Calculated properties

| Compound | Symmetry | System | Theory | Result |
|---|---|---|---|---|
| ZrBe2 | P6/mmm | compare: mixture | BEEF-vdW | E_f (BEEF-vdW) -0.171 eV/atom; BEEF-vdW ensemble standard deviation of the formation energy 0.037 eV/atom; spread in the energy relative to the mixture of competing phases 33 meV per atom; proportion of ensemble members predicting it to be more stable than the competing-phase mixture 23 % |
| Li6Cd3As4 | R3m | - | r²SCAN | bulk elastic modulus 48 GPa |